DFT results

loss of CO from Mo(C2H4)(CO)3 to give Mo(C2H4)(CO)2 in the gas phase by ωB97M-V//ωB97X-D3(BJ) (remark: not checked against measurements) -> bond dissociation energy at 0 K 1.75 eV
zinc-blende BP in F-43m, interstitial N, with the pure elements as reservoirs by rev-vdW-DF2 with HSE06 band edges (remark: a lower state may be missing; not checked against measurements) -> defect formation energy at mid-gap 3.63 eV, energetically most favorable charge state, Fermi level halfway between VBM and CBM 1 e
cyclo[CH(SiI)CHCHCHCH](a) → Cp(a) + SiI(a) step on a CoSi(100) slab with mixed Co–Si termination by harmonic transition-state theory on rev-vdW-DF2 (remark: this method missed its lab check on barriers) -> log₁₀ of the forward rate constant kf (s⁻¹) at 200 °C 5.1, log₁₀ of the forward rate constant kf (s⁻¹) at 300 °C 6.8, log₁₀ of the forward rate constant kf (s⁻¹) at 400 °C 7.9, log10 of the backward rate constant in site⁻¹ s⁻¹ at 300 °C and unit coverages 6.9
substrate-free Hf0.5Zr0.5O2 film with a thickness of 4 cation layers, cut parallel to the (110) plane of the polar Pca21 crystal, polar axis: c, ordering: alternate Hf and Zr planes, adsorbates: none by LDA on r2SCAN+rVV10 geometries (remark: not checked against measurements) -> surface energy σ (mean of both faces) 1.71 J/m², relative energy ΔE referenced to monoclinic P21/c bulk 1025.3 meV per cation, relative energy of the parent bulk polymorph, referenced to bulk monoclinic P21/c 43.9 meV per cation, magnitude of the vacuum-level offset between the two faces 0.00 eV
the gas-phase dissociation CuCl(C2H4)⁺ → CuCl + C2H4⁺ by ωB97M-V//ωB97X-D3(BJ) (remark: not checked against measurements; unsure, as CCSD(T) disagrees; the double hybrid and the other functionals disagree) -> dissociation energy D_0 2.36 eV
He + Mn system (two neutral atoms in free space), zero of energy at infinitely separated atoms, lowest electronic state obtained by scalar-relativistic CCSD(T) (remark: not checked against measurements) -> two-body interaction energy at 1.2 Å separation 6.235 eV, two-body interaction energy at 1.3 Å separation 4.352 eV, two-body interaction energy at 1.4 Å separation 3.146 eV, two-body interaction energy at 1.5 Å separation 2.356 eV, two-body interaction energy at 1.6 Å separation 1.823 eV, two-body interaction energy at 1.8 Å separation 1.166 eV
O(2×1)/Mo(110) with threefold-hollow adsorption at θ_O = 0.5, F atom (bonded to Mo; F-Mo 1.86 Å) of intact adsorbed MoF6, adsorbed at an areal density of 0.89/nm² by RPBE ΔSCF on r2SCAN+rVV10 geometries (remark: not checked against measurements; partly dissociated, with a bond stretched by over 18%; at best metastable, as a reacted form is lower; a bond of the surface opens) -> F 1s core-electron binding energy shift (ΔCEBE) relative to F bound to Mo in an isolated MoF6 molecule once the adsorbate-free substrate's work function is added -4.38 eV
the reaction MoO2Cl2* → MoO2Cl* + Cl* on Si-terminated tetragonal MoSi2(112) precovered with 7.3 O per nm², 1.24 nm² cell by RPBE//rev-vdW-DF2 (remark: the layer has a lower arrangement that the search missed; the surface itself rearranges; may include a further rebuilding of the surface; the clean surface's value is doubtful) -> transition-state energy relative to that on the clean surface, both referenced to the gas phase -0.12 eV
the reaction Rh(acac)(cod)* → Rh(CH3C(O)CHC(CH2)O)(cod)* + H* on Rh(111) precovered with 5.1 H per nm², 1.57 nm² cell, acac: acetylacetonate, cod: 1,5-cyclooctadiene by r2SCAN+rVV10//rev-vdW-DF2 (remark: the same calculation in rev-vdW-DF2 missed its lab check on clean surfaces' barriers; the slab's lower magnetic state isn't used) -> forward activation barrier from the adsorbed reactant 0.40 eV, transition-state energy relative to that on the clean surface, both referenced to the gas phase 0.09 eV
wurtzite Al0.67Sc0.33N with Mg on 4.17% of the cation sites and O on 4.17% of the anion sites, stress-free, one quasi-random Al30Sc16Mg2N46O2 cell, single domain by DFT (LDA) (remark: not checked against measurements) -> elastic modulus C11 304 GPa, elastic modulus C12 161 GPa, elastic modulus C13 141 GPa, elastic modulus C33 163 GPa, elastic modulus C44 105 GPa
monoclinic HfO2, pair made of an O monovacancy and C substituting for O, charge +4, at a 4-fold site of O and a 3-fold site of O, C1 symmetry, local vibrational mode: the only one by DFT (r2SCAN) (remark: its lab check passed, but had no case like this) -> ¹²C→¹³C isotope shift of the harmonic frequency for the defect's C atom -27.4 1/cm
wurtzite GaN in P63mc, Br on N's site, charge +2, no free-carrier scattering, averaged over directions by PBEsol (partly with r2SCAN force constants) + T-matrix and Boltzmann transport (remark: the same calculation in r2SCAN missed its lab check on dopants that give free carriers; the defect's scattering is probably a little low) -> defect concentration giving ΔκL/κL,0 = −10% at room temperature 3.8e+18 cm⁻³, defect concentration giving ΔκL/κL,0 = −50% at room temperature 5.9e+19 cm⁻³